Within r2SCAN, ordered Sc0.25In0.75N [No. 221] is found to have a VRH shear modulus G of 111.8 GPa, a VRH-averaged elastic modulus E of 280.9 GPa, a c11 of 301.5 GPa, a c12 of 137.1 GPa and a c44 of 137.4 GPa.

Within SevenNet-0 (machine-learned potential), BrC2Sc3 [No. 164] is found to have a VRH shear modulus G of 47.02 GPa, a VRH-averaged elastic modulus E of 121.7 GPa, a c11 of 212.6 GPa, a c12 of 74.27 GPa, a c13 of 40.81 GPa and a c33 of 164.8 GPa.

ordered InP0.8As0.2 [No. 160] was studied in GFN1-xTB (tight binding), where its VRH shear modulus G equals 22.66 GPa, its VRH-averaged elastic modulus E equals 60.85 GPa, its c11 equals 99.54 GPa, its c12 equals 49.74 GPa, its c13 equals 44.16 GPa and its c33 equals 105.5 GPa.

Within SevenNet-l3i5 (machine-learned potential), La2YAlO6 [R-3] is found to have a VRH shear modulus G of 52.41 GPa, a VRH-averaged elastic modulus E of 140.0 GPa, a c11 of 248.3 GPa, a c12 of 109.1 GPa, a c13 of 84.10 GPa and a c33 of 229.2 GPa.

Within PBE, Cs2HfCl6 [Fm-3m] is found to have a VRH shear modulus G of 4.39 GPa, a VRH-averaged elastic modulus E of 11.27 GPa, a c11 of 13.54 GPa, a c12 of 6.18 GPa and a c44 of 4.94 GPa.

AsBGaSb [No. 25] was studied in PBEsol, where its VRH shear modulus G equals 50.40 GPa and its VRH-averaged elastic modulus E equals 125.2 GPa.

Within PET-OMAD-S+D3(BJ) (machine-learned potential), AlGaInP3 [No. 8] is found to have a VRH shear modulus G of 37.20 GPa, a VRH-averaged elastic modulus E of 96.58 GPa, a highest phonon frequency at q = 0 for the cell used in the calculation of 440.2 cm-1 and an energy per atom referenced to the P3m1-ordered phase with 33% unlike pairs of -7.486 meV per atom.

Ga2InP2Sb [No. 44] was studied in PBE, where its VRH shear modulus G equals 34.35 GPa, its VRH-averaged elastic modulus E equals 85.63 GPa, its Poisson's ratio (Voigt–Reuss–Hill average) equals 0.246, its Vickers hardness predicted by an empirical model equals 5.187 GPa, its polycrystalline longitudinal sound velocity equals 4.647 km s⁻¹ and its S-wave velocity of the polycrystalline material equals 2.696 km s⁻¹.

Within r2SCAN+rVV10, Al2HfO6Sn [No. 123] is found to have a VRH shear modulus G of 135.0 GPa, a VRH-averaged elastic modulus E of 336.0 GPa, a c11 of 383.5 GPa, a c12 of 160.7 GPa and a c13 of 130.6 GPa.

NbS6SbSr [No. 149] was studied in MACE-MPA-0 (machine-learned potential), where its VRH shear modulus G equals 10.59 GPa, its VRH-averaged elastic modulus E equals 29.27 GPa, its c11 equals 79.51 GPa, its c12 equals 46.82 GPa, its c13 equals 27.89 GPa and its c33 equals 41.13 GPa.

Within MACE-MPA-0 (machine-learned potential), CoNiPt2Si4 [No. 6] is found to have a VRH shear modulus G of 80.80 GPa and a VRH-averaged elastic modulus E of 211.5 GPa.

Within PET-OMat-S (machine-learned potential), NbTa5IrPt [Pmm2] is found to have a VRH shear modulus G of 98.64 GPa, a VRH-averaged elastic modulus E of 256.8 GPa, a Poisson's ratio (Voigt–Reuss–Hill average) of 0.302, a polycrystalline longitudinal sound velocity of 4.582 km s⁻¹, a S-wave velocity of the polycrystalline material of 2.442 km s⁻¹ and a Debye temperature from elastic constants of 313.6 K.

Within MACE-MPA-0 (machine-learned potential), BaO6PbSn2 [No. 123] is found to have a VRH shear modulus G of 79.00 GPa, a VRH-averaged elastic modulus E of 198.8 GPa, a c11 of 241.8 GPa, a c12 of 85.83 GPa, a c13 of 82.45 GPa and a c33 of 248.2 GPa.

Within EAM (force field), Fe5Ni4Pt3 [No. 6] is found to have a VRH shear modulus G of 45.72 GPa, a VRH-averaged elastic modulus E of 126.5 GPa, a Poisson's ratio (Voigt–Reuss–Hill average) of 0.383, a polycrystalline longitudinal sound velocity of 4.305 km s⁻¹, a S-wave velocity of the polycrystalline material of 1.873 km s⁻¹ and a Debye temperature from elastic constants of 277.6 K.

L12 GaPt3 was studied in MACE-MPA-0 (machine-learned potential), where its VRH shear modulus G equals 63.81 GPa, its VRH-averaged elastic modulus E equals 174.0 GPa, its c11 equals 267.1 GPa, its c12 equals 184.9 GPa, its c44 equals 85.73 GPa and its Poisson's ratio (Voigt–Reuss–Hill average) equals 0.363.

Within PET-MAD-S 1.6+D3(BJ) (machine-learned potential), AlN2Y [No. 123] is found to have a VRH shear modulus G of 144.3 GPa, a VRH-averaged elastic modulus E of 342.2 GPa, a c11 of 378.7 GPa, a c12 of 74.48 GPa, a c13 of 88.16 GPa and a c33 of 374.1 GPa.

Within PBE, CsI3Pb [No. 221] (cell parameters taken from CsPbBr3) is found to have a VRH shear modulus G of 10.81 GPa, a VRH-averaged elastic modulus E of 29.33 GPa, a c11 of 79.76 GPa, a c12 of 11.07 GPa and a c44 of 3.66 GPa.

zinc-blende ZnS [F-43m] was studied in PBEsol, where its VRH shear modulus G equals 34.95 GPa, its VRH-averaged elastic modulus E equals 91.36 GPa, its c11 equals 107.1 GPa, its c12 equals 64.89 GPa and its c44 equals 48.98 GPa. Experiment gives ZnS (F-43m) a shear modulus of 32.3 GPa (sphalerite, isotropic polycrystalline average), a Young's modulus of 74.5 GPa (zinc blende), a C11 of 106.7 GPa (zincblende), a C12 of 65.34 GPa (cubic, single crystal, 298 K, constant E) and a C44 of 44.8 GPa (zincblende).

Within MACE-MPA-0 (machine-learned potential), Ga2InO6Sc [No. 146] is found to have a VRH shear modulus G of 74.49 GPa, a VRH-averaged elastic modulus E of 196.0 GPa, a c11 of 299.3 GPa, a c12 of 145.8 GPa, a c13 of 113.2 GPa and a c33 of 262.1 GPa.

BiO4V [No. 10] was studied in MACE-MPA-0 (machine-learned potential) (remark: doubtful: it relaxed to a cell whose proportions differ from the given one's by over 8%), where its VRH shear modulus G equals 70.08 GPa, its VRH-averaged elastic modulus E equals 184.1 GPa, its Poisson's ratio (Voigt–Reuss–Hill average) equals 0.313, its polycrystalline longitudinal sound velocity equals 6.092 km s⁻¹, its S-wave velocity of the polycrystalline material equals 3.177 km s⁻¹ and its Debye temperature from elastic constants equals 451.1 K.

Ag3In3Mg2 [No. 187] was studied in PET-OMat-S (machine-learned potential), where its VRH shear modulus G equals 14.01 GPa, its VRH-averaged elastic modulus E equals 38.48 GPa, its c11 equals 57.07 GPa, its c12 equals 39.92 GPa, its c13 equals 45.86 GPa and its c33 equals 98.58 GPa.

Al2Pt [No. 139] was studied in PET-OMat-S (machine-learned potential), where its VRH shear modulus G equals 48.09 GPa, its VRH-averaged elastic modulus E equals 129.9 GPa, its c11 equals 166.4 GPa, its c12 equals 143.3 GPa, its c13 equals 93.02 GPa and its c33 equals 330.7 GPa.

AlN3Sc2 [No. 164] was studied in PBE, where its VRH shear modulus G equals 144.7 GPa, its VRH-averaged elastic modulus E equals 353.6 GPa, its c11 equals 426.2 GPa, its c12 equals 119.7 GPa and its c13 equals 87.38 GPa.

Al2PAs [Pmn21] was studied in PBE+D3(BJ), where its VRH shear modulus G equals 45.22 GPa and its VRH-averaged elastic modulus E equals 114.1 GPa.

Within GFN1-xTB (tight binding), ordered Ga0.75Al0.25As [No. 156] is found to have a VRH shear modulus G of 28.74 GPa, a VRH-averaged elastic modulus E of 73.34 GPa, a c11 of 99.00 GPa, a c12 of 39.38 GPa, a c13 of 24.74 GPa and a c33 of 114.9 GPa.

CGe2Sn [No. 187] was studied in PET-OMAD-S (machine-learned potential), where its VRH shear modulus G equals 53.52 GPa, its VRH-averaged elastic modulus E equals 133.4 GPa, its c11 equals 158.7 GPa, its c12 equals 59.24 GPa, its c13 equals 36.41 GPa and its c33 equals 210.3 GPa.

ordered Sn0.25Si0.75 [No. 115] was studied in GFN1-xTB (tight binding), where its VRH shear modulus G equals 32.66 GPa, its VRH-averaged elastic modulus E equals 86.29 GPa, its c11 equals 128.2 GPa, its c12 equals 44.89 GPa, its c13 equals 65.03 GPa and its c33 equals 116.8 GPa.

Within PBEsol, CdMgO10Zn8 [No. 156] is found to have a VRH shear modulus G of 37.10 GPa, a VRH-averaged elastic modulus E of 102.1 GPa, a c11 of 189.8 GPa, a c12 of 114.6 GPa and a c13 of 104.9 GPa.

Ni2Co21B6 [Fm-3m] was studied in MACE-MPA-0 (machine-learned potential), where its VRH shear modulus G equals 96.93 GPa, its VRH-averaged elastic modulus E equals 254.7 GPa, its c11 equals 346.3 GPa, its c12 equals 169.3 GPa, its c44 equals 103.0 GPa and its Poisson's ratio (Voigt–Reuss–Hill average) equals 0.314.

CdPb2Sn3Te6 [No. 123] was studied in PBE (remark: doubtful), where its VRH shear modulus G equals 23.41 GPa, its VRH-averaged elastic modulus E equals 58.79 GPa, its c11 equals 70.36 GPa, its c12 equals 39.57 GPa, its c13 equals 9.39 GPa and its c33 equals 103.3 GPa.

Within PET-OMAD-S (machine-learned potential), TiTaGe2Si2 [F222] is found to have a VRH shear modulus G of 107.4 GPa, a VRH-averaged elastic modulus E of 259.6 GPa, a Poisson's ratio (Voigt–Reuss–Hill average) of 0.208, a polycrystalline longitudinal sound velocity of 6.035 km s⁻¹, a S-wave velocity of the polycrystalline material of 3.664 km s⁻¹ and a Debye temperature from elastic constants of 490.0 K.

IrNiPd2Si2 [No. 156] was studied in PET-OMat-S (machine-learned potential), where its VRH shear modulus G equals 43.90 GPa, its VRH-averaged elastic modulus E equals 120.0 GPa, its c11 equals 275.5 GPa, its c12 equals 171.1 GPa, its c13 equals 139.6 GPa and its c33 equals 126.5 GPa.